Computed values

When Ca2PdH4 (I4/mmm) is calculated with GGA-PBEsol, the frequency of the lowest Γ-point optical mode (negative values denote imaginary frequencies) is 126.7 1/cm.
We ran HSEsol on tetragonal LiSr2AuO4 (P4/mmm, no. 123) ((001)-plane biaxial strain: +2%, cell clamped out of plane) and found that its calculated bandgap energy is 2.88 eV.